Simulation summary

We ran DFT (r2SCAN) on trigonal Zr2O in P-3m1, No. 164 (face: (0 0 1), rich: Zr) and found that its surface formation energy of the most stable termination of the (001) facet at the upper limit of the zirconium chemical potential is 1.27 J/m² and its WF of the (001) termination with the lowest surface energy at the Zr-rich chemical potential limit is 4.16 eV.
We ran DFT (r2SCAN) on trigonal KNa11Rh6F36 in P3, No. 143 and found that its formation enthalpy is -2.4 eV atom⁻¹.
We ran r²SCAN+U on monoclinic PtV2O6 in C2/c, No. 15 and found that its net spin moment is 0.0 Bohr magnetons per atom.
We ran r²SCAN+rVV10 on Cs3Ni3In5 in R-3m and found that its volumetric mass density is 4.45 g cm⁻³ and its cohesive energy Ec is 2.94 eV atom⁻¹.
When La4CuAl3O12 in C2/c is calculated with hybrid DFT (HSE06), the calculated VBM–CBM gap is 2.5 eV.
We ran DFT (r2SCAN) on monoclinic Rb3PbLa4Ta5O21 in P2_1/m, No. 11 and found that its compression modulus is 52 GPa.
We ran DFT (r2SCAN) on Ca2Ta(PO4)3 in Fddd and found that its volumetric mass density is 4.50 g cm⁻³, its E_compound − E_competing phases is 49 meV per atom and its cohesive energy Ec is 5.99 eV atom⁻¹.
We ran DFT (r2SCAN) on G-phase Zr6Ni16Si7 and found that its shear modulus μ is 109 GPa and its Young's modulus E is 279 GPa.
When KBa4SiS4 in Pban is calculated with DFT (r2SCAN), the atomic volume is 33 A^3/atom.
When orthorhombic ZnIr2S4 in Pnma, No. 62 is calculated with hybrid DFT (HSE06), the calculated VBM–CBM gap is 1.2 eV.
When the tetragonal Fe2Co3Pd6Sn(113) surface in P4/mmm, No. 123 is calculated with DFT (r2SCAN), the surface energy per unit area is 1.8 J/m².
We ran r²SCAN+rVV10 on KLiAgSbSe2S2 in C2 and found that its net spin moment is 0.0 Bohr magnetons per atom.
We ran r²SCAN+rVV10 on 3R-MoSe2 in R3m and found that its shear modulus μ is 34 GPa and its Young's modulus E is 83 GPa.
When cubic Ca3ZnC in Pm-3m, No. 221 is calculated with DFT (r2SCAN), the compression modulus is 42 GPa.
We ran DFT (r2SCAN) on Hf3AsN3 in P-31m and found that its formation enthalpy is -1.6 eV atom⁻¹.
When tetragonal V7Ru5Pd4 in P4mm, No. 99 is calculated with DFT (r2SCAN), the atomic volume is 14 A^3/atom.
We ran DFT (r2SCAN) on rhombohedral La3N4H3 in R3m, No. 160 and found that its formation enthalpy is -1.0 eV atom⁻¹.
We ran DFT (r2SCAN) on orthorhombic Sr3Ag2As3 in Immm, No. 71 and found that its shear modulus μ is 27 GPa and its Young's modulus E is 70 GPa.
We ran DFT (r2SCAN) on orthorhombic SrYScO4 in Pnma, No. 62 and found that its compression modulus is 132 GPa.
We ran r²SCAN+U on cubic Ra2CePtO6 in Fm-3m, No. 225 and found that its volumetric mass density is 9.49 g cm⁻³ and its E_compound − E_competing phases is -52 meV per atom.
When monoclinic CrTaO4 in P2/c, No. 13 is calculated with DFT (r2SCAN), the atomic volume is 11 A^3/atom.
When orthorhombic Nb5MoSb4Te10 in Fmm2, No. 42 is calculated with r²SCAN+rVV10, the atomic volume is 24 A^3/atom.
We ran DFT (r2SCAN) on monoclinic Sc2Fe2RuAl in C2/m, No. 12 and found that its shear modulus μ is 62 GPa and its Young's modulus E is 159 GPa.
When tetragonal PbCdBr4 in I4_1/a, No. 88 is calculated with the RPA on the rivals' mixture (on r²SCAN's orbitals), the energy relative to the competing phase assemblage in the random-phase approximation is 37 meV per atom.
When orthorhombic CsTa68S8 in Cmmm, No. 65 is calculated with DFT (r2SCAN), the calculated VBM–CBM gap is 0.0 eV.
We ran DFT (r2SCAN) on the α-HfW2O8(100) surface (on: cation) and found that its adsorption energy of H2O at a cation site is -1.33 eV, its adsorption energy of NH3 at a cation site is -1.53 eV and its E_ads(H2O) − E_ads(NH3) on a metal or metalloid ion is 0.20 eV.
When the rhombohedral InNbO3(0001) surface in R-3, No. 148 is calculated with r²SCAN+rVV10, the surface energy per unit area is 0.1 J/m².
We ran DFT (r2SCAN) on the rhombohedral MgCu3(01-12) surface in R-3m, No. 166 and found that its WF is 4.2 eV.
When tetragonal Mg13Zn4O17 in I4/m, No. 87 is calculated with hybrid DFT (HSE06), the calculated VBM–CBM gap is 4.7 eV.
We ran r²SCAN+rVV10 on tetragonal RbPt2In3 in P4/nmm, No. 129 and found that its formation enthalpy is -0.5 eV atom⁻¹.
We ran a learned potential, on slabs that it relaxed and DFT didn't on monoclinic LiZr30Ge8N10Te4 in P2/m, No. 10 and found that its ⟨γ⟩_Wulff (MLIP-relaxed slabs, not DFT-relaxed) is 0.66 J/m², its surface area share of the dominant form in the equilibrium morphology (slabs relaxed by ML potential, not DFT) is 78 %, its equilibrium morphology flatness from MLFF-optimised slabs without DFT re-optimisation is 6.62, its elongation of the equilibrium crystal shape from slabs relaxed with a machine-learned potential rather than DFT is 1.03 and its equilibrium morphology sphericity (slabs optimised by ML potential, not by DFT) is 0.54.
When the monoclinic Sc3Ta2S10(001) surface in C2/m, No. 12 is calculated with r²SCAN+D4, the surface energy per unit area is 0.1 J/m².